Computed values

Task: estimate the r2SCAN result for HfSi [Cmcm, no. 63].
Answer: formation energy -0.85 eV/atom
In experiments on HfSi (Pnma), the formation enthalpy is -142.26 kJ/mol.

Task: estimate the r2SCAN+rVV10 result for ZnPdTi6 [F4_132, no. 210].
Answer: formation energy -0.24 eV/atom

Q: What does r2SCAN+D4 give for orthorhombic BiSbSe3 [Pnma]?
A: The formation energy is -0.36 eV/atom.

Q: What does HSE06+D3 give for Sc2TeSe2 [R-3m, no. 166]?
A: The formation energy is -1.73 eV/atom.

Task: estimate the r2SCAN result for ZnBa2TeO6 [Fm-3m, no. 225].
Answer: formation energy -2.21 eV/atom

Task: estimate the HSE06+D3 result for BaTe [Cmcm, no. 63].
Answer: formation energy -2.00 eV/atom
Measurements on BaTe (Fm-3m) find a formation enthalpy of -269.6 kJ/mol.

Q: What does r2SCAN+U give for TiPt2O6 [P4_2/mnm, no. 136]?
A: The formation energy is -1.58 eV/atom.

Q: What does r2SCAN+D4 give for Cu2BiSbS4 [P2_1/m, no. 11]?
A: The formation energy is -0.34 eV/atom.